{"compound": "W2B", "space_group": "I4/mcm, #140", "system": "Al(W), 1 in 16", "method": "r²SCAN", "density of states N(E) averaged over approximately EF ± 0.4 eV [states/eV per atom]": 0.443}